{"compound": "K3Si(NO3)F6", "space_group": "P63/mmc", "method": "r2SCAN", "highest polar longitudinal frequency [cm-1]": 1429}
{"compound": "La2NiTiO6", "space_group": "P21/c", "method": "r2SCAN+U and HSE06", "highest polar longitudinal frequency [cm-1]": 686}